Within DFT-PBEsol, Ag2 Cd4 Ga1 In1 Se8 (Amm2) is found to have a mean atomic volume of 27.0 A^3/atom.
intermetallic Sc4FeGa3 (P4/mmm) was studied in r²SCAN+rVV10, where its mean atomic volume equals 17.5 A^3/atom.
Co2 Ge1 Mn2 Si1 (Pmn21) was studied in DFT-r2SCAN, where its mean atomic volume equals 12.5 A^3/atom.
Within DFT-PBEsol, BaPdGeSi2 (I4mm) is found to have a mean atomic volume of 19.9 A^3/atom.
the cesium ytterbium iodide CsYbI3 (Pnma) was studied in DFT-PBEsol, where its mean atomic volume equals 43.4 A^3/atom.
Bi3 S2 Sb1 Se2 Te2 (Pm) was studied in rev-vdW-DF2, where its mean atomic volume equals 29.7 A^3/atom.
Within PET-OMat-S (machine-learned potential), intermetallic PtNiAl3 (P3m1) is found to have a mean atomic volume of 15.1 A^3/atom.
the strontium tin germanide Sr4Sn3Ge (Pmm2) was studied in MACE-MPA-0 (machine-learned potential), where its mean atomic volume equals 33.6 A^3/atom.